Simulation summary

formula; space group; functional; screening parameter μ [Å⁻¹]
Cs₂LiBiCl₆; No. 225; a fit to the RPA's screening (on r2SCAN's bands); 1.24
GaSi₃P; No. 31; a fit to the RPA's screening (on r2SCAN's bands); 1.22